Computed values

Y$_{3}$Ni$_{4}$In$_{2}$ (C2/m) / DFT-r2SCAN / single-crystal elastic constant C44: 52.1 GPa / single-crystal elastic constant C55: 33.9 GPa / single-crystal elastic constant C66: 36.0 GPa / single-crystal elastic constant C15: -1.3 GPa / single-crystal elastic constant C25: 5.7 GPa / single-crystal elastic constant C35: 8.9 GPa
FeSbO2Cl (P1) / r2SCAN+U+rVV10 / Sb–O nearest-neighbor distance: 2.02 angstrom / Fe–O nearest-neighbor distance: 2.08 angstrom / Fe–Cl nearest-neighbor distance: 2.43 angstrom
BiGaCrO$_{5}$ (C2/c) / r2SCAN+U / net magnetization: 0.2 Bohr magnetons per atom
BaSrNiRh (R3m) / r2SCAN+rVV10 / imaginary dielectric function ε$_{2}$ (interband only) at 0.5 eV: 15 / imaginary dielectric function ε$_{2}$ (interband only) at 0.75 eV: 21 / imaginary dielectric function ε$_{2}$ (interband only) at 1 eV: 25 / imaginary dielectric function ε$_{2}$ (interband only) at 1.25 eV: 21 / imaginary dielectric function ε$_{2}$ (interband only) at 1.5 eV: 17 / imaginary dielectric function ε$_{2}$ (interband only) at 2 eV: 12
CuMn$_{2}$(PO$_{4}$)$_{2}$ (P$\bar{1}$) / r2SCAN+U shifted to the HSE06 gap / refractive index n for 589 nm light polarised at 22° to the c axis: 1.71 / RI at 589 nm (vibration direction 16° from b): 1.85 / n (λ = 589 nm, E at 39° to a): 2.00
Cu(OH)F (P2$_{1}$/c) / r2SCAN+rVV10 / m$_{dh}$*: 7.2 m_0 / 300 K effective density of valence-band states N$_{V}$: 4.8e+20 cm⁻³ / energy separation to the next valence band of the same spin: 0.01 eV
CrMnP (P$\bar{6}$2m) / DFT-r2SCAN / ΔE$_{f}$: -0.5 eV atom⁻¹
Sr$_{2}$AgAuBi$_{2}$ (P$\bar{6}$m2) / r2SCAN+rVV10 / free-carrier plasma frequency: 0.93 eV / root-mean-square Fermi velocity: 4.91 ×10⁵ m/s / product of resistivity and mean free path: 314 ×10⁻¹⁶ Ω m² / lowest Drude plasma frequency: 0.44 eV / largest principal plasma frequency: 1.09 eV / product of resistivity and electron mean free path along the most favourable axis: 238 ×10⁻¹⁶ Ω m²
Sc$_{5}$Mg$_{2}$RhPt$_{2}$ (P4/mbm) / DFT-r2SCAN / B$_{0}$: 93 GPa
KCoSbF$_{6}$ (P3) / r2SCAN+U shifted to the HSE06 gap / refractive index in the long-wavelength limit: 1.60 / optical dielectric constant: 2.56 / refractive index at 589 nm: 1.62 / birefringence Δn at long wavelengths: 0.082 / birefringence Δn at 589 nm: 0.090 / reciprocal dispersive power: 42
(H$_{3}$O)SO$_{3}$Cl (Pnma) / DFT-HSE06 / calculated band gap: 6.4 eV
YCu$_{3}$Zn$_{2}$ (P6/mmm) / DFT-r2SCAN / imaginary dielectric function ε$_{2}$ (interband only) at 3 eV: 7.1 / imaginary dielectric function ε$_{2}$ (interband only) at 5 eV: 6.2
Ca$_{2}$MgIn$_{3}$ (Fmmm) / DFT-r2SCAN / CIELAB lightness: 83 / CIELAB a*: -1 / b*: 5 / chroma C*: 5
K3AgCu2Br8 (P-3m1) / r2SCAN+U+rVV10 / ΔE$_{f}$: -1.0 eV atom⁻¹
Y$_{2}$Ir$_{3}$Si (P6$_{3}$/mmc) / DFT-r2SCAN / ΔE$_{f}$: -1.0 eV atom⁻¹
MnSnBr$_{4}$ (C2/m) / r2SCAN+U+rVV10 shifted to the HSE06 gap / refractive index at 589 nm nearly normal to the bc plane: 2.19 / n$_{b}$(589 nm): 2.29 / refractive index n for 589 nm light polarised at 8° to the c axis: 2.37
Li3GaSiO5 (Pna21) / DFT-r2SCAN / K/G: 1.70 / longitudinal sound velocity: 6.98 km/s / sound velocity v$_{T}$ (shear mode): 4.01 km/s / Debye-averaged speed of sound: 4.45 km/s / Debye characteristic temperature: 613 K / lower limit of lattice thermal conductivity: 1.8 W m⁻¹ K⁻¹
TlBaI3 (R-3) / r2SCAN+rVV10 / mean Bader effective charge Q$_{B}$ of Tl: 0.63 e / mean Bader effective charge Q$_{B}$ of Ba: 1.51 e / mean Bader effective charge Q$_{B}$ of I: -0.71 e
Li$_{2}$Fe$_{3}$PtO$_{8}$ (R$\bar{3}$m) / r2SCAN+U / worst-axis resistivity scaling figure of merit ρ$_{0}$ × λ: 52.1 ×10⁻¹⁶ Ω m² / spin polarization P of the electric current: 100 %
RbCoSeCl$_{6}$ (P1) / DFT-HSE06 / calculated band gap: 1.6 eV
Pr$_{2}$MgPtO$_{6}$ (P2$_{1}$/c) / DFT-r2SCAN / ΔE$_{f}$: -2.7 eV atom⁻¹
TaW4Mo (P21/m) / DFT-r2SCAN / average volume per atom: 16 Å3/atom
NaYbP$_{2}$S$_{6}$ (P$\bar{1}$) / DFT-HSE06 / calculated band gap: 1.4 eV
Cl8 Ga2 In1 U1 (P2/m) / r2SCAN+rVV10 shifted to the HSE06 gap / refractive index in the long-wavelength limit: 2.08 / optical dielectric constant: 4.33 / refractive index at 589 nm: 1.98 / birefringence Δn at long wavelengths: 0.168 / birefringence Δn at 589 nm: 0.375 / direct optical absorption onset E$_{onset}$ at 1 μm⁻¹: 1.71 eV
YCoIrB2 (I-4m2) / DFT-r2SCAN / EFG tensor eigenvalue V$_{zz}$ for B: 1.01 ×10²¹ V/m² / electric field gradient asymmetry η at the boron nucleus: 0.39 / unsigned quadrupole coupling constant (QCC) of B: 0.990 MHz / highest-frequency B NQR line: 0.508 MHz
Pd$_{7}$AgAu$_{4}$ (P$\bar{1}$) / DFT-r2SCAN / electron occupation of the 4d subshell per palladium atom: 9.4 / Pd 4d-band center vs. E$_{F}$ (occupied states): -2.03 eV / electron occupation of the 4d subshell per silver atom: 9.8 / Ag 4d-band center vs. E$_{F}$ (occupied states): -4.03 eV / electron occupation of the 5d subshell per gold atom: 9.7 / Au 5d-band center vs. E$_{F}$ (occupied states): -3.91 eV
Ba$_{2}$Ag$_{2}$CoO$_{2}$Se$_{2}$ (I4/mmm) / DFT-r2SCAN / energy separation to the next valence band of the same spin: 0.00 eV
Pt$_{2}$CuZn$_{6}$ (C2/m) / DFT-r2SCAN / density of states at the Fermi level: 0.26 per eV per atom
HPOF$_{2}$ (Pbca) / DFT-HSE06 / calculated smallest direct band-gap energy E$_{g}$,dir: 9.01 eV / calculated band gap with SOC: 8.99 eV
BeSiSb$_{2}$ (I$\bar{4}$2d) / r2SCAN+rVV10 / B$_{0}$: 64 GPa
K2CoF5 (Pmmm) / r2SCAN+U / m$_{h}$* along c: 35 m_0 / m$_{h}$* (∥ b): 35 m_0
C$_{6}$H$_{6}$BClO$_{2}$ (P2$_{1}$/c) / r2SCAN+rVV10 / electron occupation of the 2p subshell per carbon atom: 2.8 / carbon 2p band centre (filled states only, valence band top at zero): -4.05 eV / electron occupation of the 1s subshell per hydrogen atom: 0.6 / hydrogen 1s band centre (filled states only, valence band top at zero): -5.78 eV / electron occupation of the 2p subshell per boron atom: 1.3 / boron 2p band centre (filled states only, valence band top at zero): -5.03 eV